{"compound": "AlPt2Mn2Si", "space_group": "#11", "method": "DFT-r2SCAN", "modulus of elasticity in shear [GPa]": 46, "elastic modulus [GPa]": 123}
{"compound": "AuGeP", "space_group": "Cc", "method": "r2SCAN+rVV10", "net magnetic moment μ [μB per atom]": 0.0}
{"compound": "Tc2MnCaO6", "space_group": "#137", "method": "r2SCAN+U", "modulus of elasticity in shear [GPa]": 86, "elastic modulus [GPa]": 226}
{"compound": "(221) SnNi3N surface", "space_group": "#221", "system": "spin-unpolarized", "method": "DFT-r2SCAN", "surface energy γ [J/m²]": 0.9}
{"compound": "ScNi4Si3", "space_group": "Amm2", "method": "DFT-r2SCAN", "ρ [g/cc]": 6.07, "energy relative to the most stable decomposition products [meV/atom]": 45, "cohesive energy (E_coh) [eV atom⁻¹]": 5.25, "density of states at the Fermi level [per eV per atom]": 0.51}
{"compound": "CoRh2", "space_group": "Pnma", "method": "DFT-r2SCAN", "V/N [Å^3/atom]": 13}
{"compound": "PtSi3", "space_group": "R-3m", "method": "DFT-r2SCAN", "E_form [eV atom⁻¹]": -0.3}
{"compound": "Mn3Al", "space_group": "Pm-3m", "system": "(100) surface", "method": "DFT-r2SCAN", "surface energy γ [J/m²]": 1.7}
{"compound": "LaNiInRuO6", "space_group": "Pc", "method": "r2SCAN+U", "net magnetic moment μ [μB per atom]": 0.0}
{"compound": "KBa2Be2BC6O18", "space_group": "#5", "method": "DFT-HSE06", "E_form [eV atom⁻¹]": -2.0}
{"compound": "(103) Ga3Mn2 surface", "space_group": "#123", "method": "DFT-r2SCAN", "surface energy γ [J/m²]": 1.2}
{"compound": "(112) CaLu2N8O24 surface", "space_group": "#82", "method": "DFT-r2SCAN", "surface energy γ [J/m²]": 0.1}
{"compound": "SrSiH6", "space_group": "#15", "method": "DFT-r2SCAN", "V/N [Å^3/atom]": 10}
{"compound": "PtPd2Co2Fe", "space_group": "#38", "method": "DFT-r2SCAN", "net magnetic moment μ [μB per atom]": 1.4}
{"compound": "TiGeMoS4", "space_group": "#1", "method": "r2SCAN+rVV10", "net magnetic moment μ [μB per atom]": 0.0}
{"compound": "τ-manganese aluminum", "method": "DFT-r2SCAN", "net magnetic moment μ [μB per atom]": 0.0}
{"compound": "FeNdTe3", "space_group": "#26", "method": "r2SCAN+rVV10", "remark": "4f moments left out", "net magnetic moment μ [μB per atom]": 0.0}
{"compound": "HfNiY3N5", "space_group": "#14", "method": "PET-MAD, harmonic, on a structure that the potential relaxed and DFT didn't", "frequency of the softest zone-centre optic mode with a machine-learning interatomic potential (negative when imaginary) [cm⁻¹]": 102, "ω_max(Γ) (MLIP, no LO-TO splitting) [cm⁻¹]": 696, "lowest cell-doubling zone-boundary phonon frequency (MLIP, imaginary modes shown as negative) [cm⁻¹]": 64, "imaginary soft-mode frequency from an ML potential (most negative value, 0 if none) [cm⁻¹]": 0, "MLIP maximum phonon frequency [cm⁻¹]": 702, "mean phonon frequency ⟨ω⟩ (MLIP) [cm⁻¹]": 333}
{"compound": "AlCuMn2", "space_group": "#225", "method": "DFT-r2SCAN", "E_form [eV atom⁻¹]": -0.1}
{"compound": "PtSi2O6", "space_group": "I4/mmm", "method": "DFT-r2SCAN", "E_form [eV atom⁻¹]": -1.9}
{"compound": "(10-14) MgLiH3 surface", "space_group": "#161", "method": "DFT-r2SCAN", "surface energy γ [J/m²]": 0.7}
{"compound": "CrB-type scandium monosilicide", "system": "reaction: uptake_H2", "method": "the RPA on a reaction (on r2SCAN's orbitals)", "energy released by reactive uptake of H2 in the random-phase approximation [eV per molecule]": 0.45}
{"compound": "NiPdF4", "space_group": "P21/c", "method": "r2SCAN+U", "ρ [g/cc]": 5.88, "energy relative to the most stable decomposition products [meV/atom]": 28}
{"compound": "VTa2O7", "space_group": "#15", "method": "r2SCAN+U+rVV10", "E_form [eV atom⁻¹]": -2.9}
{"compound": "AlRh2Mn4Ge", "space_group": "#107", "method": "DFT-r2SCAN", "ρ [g/cc]": 7.76, "energy relative to the most stable decomposition products [meV/atom]": 105, "cohesive energy (E_coh) [eV atom⁻¹]": 4.32, "density of states at the Fermi level [per eV per atom]": 0.44}
{"compound": "CuPrSrSe3", "space_group": "#62", "method": "an optimally tuned hybrid", "remark": "4f levels left out", "computed Eg [eV]": 2.3}
{"compound": "Ni2SiO5", "space_group": "C2/m", "method": "r2SCAN+U", "V/N [Å^3/atom]": 11}
{"compound": "NbHfMgLiO6", "space_group": "#146", "method": "DFT-r2SCAN", "E_form [eV atom⁻¹]": -3.1}
{"compound": "GaMoO3", "space_group": "P63/mmc", "method": "r2SCAN+U", "V/N [Å^3/atom]": 11}
{"compound": "ZnInMoO4", "space_group": "Imma", "method": "r2SCAN+U", "E_form [eV atom⁻¹]": -1.8}
{"compound": "Co13Lu3B2", "space_group": "#65", "system": "double counting: fixed, bands: pbesol, kelvin: 600", "method": "PBEsol+DMFT at 600 K with a fixed double counting, paramagnetic", "band gap of the paramagnetic state from DMFT [eV]": 0.0, "m*/m_band (DMFT)": 2.07, "electronic specific heat coefficient γ per formula unit from dynamical mean-field theory [mJ/(mol K²)]": 194.8, "largest long-lived local moment of the paramagnet along a single axis from dynamical mean-field theory [Bohr magnetons]": 0.84, "largest equal-time local moment ⟨m_z²⟩^(1/2) from dynamical mean-field theory (DMFT) [Bohr magnetons]": 1.60}
{"compound": "CaTiSi2Se6", "space_group": "R3", "method": "DFT-r2SCAN", "K0 [GPa]": 23}